amorphous Sc2O3-doped HfO2 (9.3 mol% Sc2O3); r2SCAN+rVV10 (remark: a learned potential made the glass); density 8.608 g/cm³; Young's modulus 145 GPa; mean coordination of the cations 6.38; mean bond length 2.105 Å; formation energy -3.75 eV/atom
amorphous Hf67Si21Al12 oxynitride with 5% N; r2SCAN+rVV10 (remark: a learned potential made the glass); density 7.427 g/cm³; Young's modulus 138 GPa; mean coordination of the cations 5.55; mean bond length 2.010 Å; formation energy -3.37 eV/atom
amorphous Si92Sr8 oxide; a learned potential; density 2.389 g/cm³; number density 66.07 atoms/nm³; mean coordination of the cations 4.197
a-Ta2O5-Y2O3-Al2O3 (molar ratio 45:45:10); r2SCAN+rVV10 (remark: a learned potential made the glass); density 6.660 g/cm³; Young's modulus 112 GPa; mean coordination of the cations 6.11; mean bond length 2.133 Å; formation energy -3.44 eV/atom
amorphous Si39Y36Al25 oxynitride with 20% N; r2SCAN+rVV10 (remark: a learned potential made the glass); density 3.810 g/cm³; Young's modulus 124 GPa; mean coordination of the cations 4.98; mean bond length 2.013 Å; formation energy -2.96 eV/atom
amorphous Hf71Al19Zr10 oxynitride with 26% N; r2SCAN+rVV10 (remark: a learned potential made the glass); density 8.438 g/cm³; Young's modulus 152 GPa; mean coordination of the cations 5.84; mean bond length 2.081 Å; formation energy -3.07 eV/atom
a-In2O3-SnO2-ZnO (38.6 mol% ZnO and 20.5 mol% In2O3, balance SnO2); r2SCAN+rVV10 (remark: a learned potential made the glass); density 6.545 g/cm³; Young's modulus 113 GPa; mean coordination of the cations 5.35; mean bond length 2.085 Å; formation energy -1.72 eV/atom
a-B2O3-MgO (molar ratio 43.9:56.1); r2SCAN+rVV10 (remark: a learned potential made the glass); density 2.418 g/cm³; Young's modulus 73.2 GPa; mean coordination of the cations 3.92; mean bond length 1.725 Å; formation energy -2.71 eV/atom
a-Al2O3-BaO (30.5 mol% BaO, balance Al2O3); r2SCAN+rVV10 (remark: a learned potential made the glass); density 3.694 g/cm³; Young's modulus 109 GPa; mean coordination of the cations 5.01; mean bond length 2.098 Å; formation energy -3.25 eV/atom
amorphous Si55Ca28Zr17 oxide; r2SCAN+rVV10 (remark: a learned potential made the glass); density 3.101 g/cm³; Young's modulus 74.8 GPa; mean coordination of the cations 4.94; mean bond length 2.005 Å; formation energy -3.22 eV/atom
amorphous Si54B46 oxide; r2SCAN+rVV10 (remark: a learned potential made the glass); density 2.048 g/cm³; Young's modulus 40.7 GPa; mean coordination of the cations 3.54; mean bond length 1.522 Å; formation energy -2.78 eV/atom
Fe46Ni39B15 metallic glass; DFT (r2SCAN) (remark: a learned potential made the glass); density 7.907 g/cm³; mean coordination 12.2; mean bond length 2.460 Å; formation energy -0.00240 eV/atom
a-S82Se11Ge7; r2SCAN+rVV10 (remark: a learned potential made the glass); density 2.378 g/cm³; Young's modulus 9.33 GPa; mean coordination 2.13; mean bond length 2.139 Å; formation energy 0.0205 eV/atom
a-Te72Si28; r2SCAN+rVV10 (remark: a learned potential made the glass); density 4.546 g/cm³; Young's modulus 15.3 GPa; mean coordination 2.57; formation energy 0.0227 eV/atom
a-SnO2-ZnO-MgO (molar ratio 56:31:13); r2SCAN+rVV10 (remark: a learned potential made the glass); density 6.084 g/cm³; Young's modulus 125 GPa; mean coordination of the cations 5.31; mean bond length 2.051 Å; formation energy -1.83 eV/atom
a-La2O3-HfO2-Y2O3-Ta2O5 (molar ratio 41.7:33.3:13.3:11.7); r2SCAN+rVV10 (remark: a learned potential made the glass); density 6.996 g/cm³; Young's modulus 98.8 GPa; mean coordination of the cations 6.49; mean bond length 2.324 Å; formation energy -3.68 eV/atom